Calculated properties

## GaAlN₂ (Pmn2₁), +1.6% equibiaxial strain in (001)
HSE06@PBE results
theoretical min. direct gap: 3.847 eV

## GeBi3InTe7 (P3m1)
DFT-LDA results
remark: doubtful: it includes the strain energy of another functional's geometry
formation energy from the elements: -0.2 eV per atom